Simulation summary

Q: What does r2SCAN give for W2NbCN2 (Imm2)?
A: The formation energy per atom is -0.5 eV per atom.

Task: estimate the RPA@r2SCAN result for CaTaNO2 (P4mm, No. 99).
Answer: formation energy per atom -2.5 eV per atom

Task: estimate the RPA@r2SCAN result for GaB3PAs3 (Cm).
Answer: formation energy per atom -0.1 eV per atom

Task: estimate the SevenNet-l3i5 (machine-learned potential) result for GaSnIO6 (P312).
Answer: formation energy per atom -1.0 eV per atom

Task: estimate the HSE06 result for WTa3Se4Te4 (P3m1) (remark: doubtful: it includes the strain energy of another functional's geometry).
Answer: formation energy per atom -0.5 eV per atom

Q: What does PET-OMAD-S (machine-learned potential) give for InAl5Sb6 (C222, No. 21)?
A: The formation energy per atom is -0.1 eV per atom.

Task: estimate the r2SCAN+rVV10 result for CdGe2SeTe2 (P3m1, No. 156).
Answer: formation energy per atom -0.2 eV per atom

Task: estimate the HSE06 result for AlP (P4_2/mnm, No. 136) (remark: doubtful: it includes the strain energy of another functional's geometry).
Answer: formation energy per atom -0.7 eV per atom
When AlP (F-43m) is measured, the formation enthalpy is -166.5 kJ/mol (single crystal, 298 K).

Q: What does LDA give for RuCuAl2 (Cmmm, No. 65)?
A: The formation energy per atom is -0.5 eV per atom.

Q: What does AM05 give for CsTlHfF6 (P312, No. 149) (remark: doubtful: it includes the strain energy of another functional's geometry)?
A: The formation energy per atom is -3.2 eV per atom.

Task: estimate the r2SCAN result for MnNbPt2 (P4/mmm, No. 123).
Answer: formation energy per atom -0.6 eV per atom

Q: What does PET-OMat-S+D3(BJ) (machine-learned potential) give for CdHgZn4S6 (P3m1, No. 156)?
A: The formation energy per atom is -0.7 eV per atom.

Task: estimate the r2SCAN+rVV10 result for Bi2TeSe2 (C2/m) (remark: doubtful: it includes the strain energy of another functional's geometry).
Answer: formation energy per atom -0.4 eV per atom
In experiments on Bi2TeSe2 (R-3m), the formation enthalpy is -128 kJ/mol.

Task: estimate the SevenNet-l3i5 (machine-learned potential) result for CaCdHgF6 (Imm2, No. 44).
Answer: formation energy per atom -2.6 eV per atom

Q: What does r2SCAN+SOC give for YZn3Ga4 (P4/mmm, No. 123)?
A: The formation energy per atom is -0.3 eV per atom.

Q: What does vdW-DF-cx give for LiZrRuBi (F-43m, No. 216)?
A: The formation energy per atom is -0.4 eV per atom.

Task: estimate the HSE06 result for CaScCu2Al2 (P-3m1, No. 164).
Answer: formation energy per atom -0.4 eV per atom

Q: What does HSE06 give for ordered AlAs0.4Sb0.6 (R3m, No. 160) (remark: doubtful: it includes the strain energy of another functional's geometry)?
A: The formation energy per atom is -0.4 eV per atom.

Q: What does PBEsol give for Na2TlPO4 (I-42m, No. 121)?
A: The formation energy per atom is -2.0 eV per atom.

Q: What does PET-OMat-S (machine-learned potential) give for ReRh2 (Immm)?
A: The formation energy per atom is -0.1 eV per atom.

Task: estimate the MACE-MPA-0 (machine-learned potential) result for HfSiS4 (I4_1/amd, No. 141).
Answer: formation energy per atom -1.0 eV per atom

Task: estimate the HSE06 result for BaAgBr6 (R-3m, No. 166).
Answer: formation energy per atom -0.9 eV per atom

Task: estimate the PET-OMAD-S (machine-learned potential) result for ZrNbTa2Ge2 (P4mm, No. 99).
Answer: formation energy per atom -0.5 eV per atom

Task: estimate the AM05 result for Y3GeTe2 (P-3m1, No. 164).
Answer: formation energy per atom -1.3 eV per atom